| Formula | Symmetry | System | Functional | Remark | Quadrupole coupling eQVzz/h of ¹⁰¹Ru [MHz] |
|---|---|---|---|---|---|
| rutile TiO₂ | P4₂/mnm, tetragonal | point defect Ru_Ti, charge +1, spin 3/2, about D2h symmetry, nucleus: Ru with 6 O at 1.92 to 1.96 Å, part of the defect and with the most spin | DD-PBE0 on HSE06 geometries | not checked against measurements | -24.9 |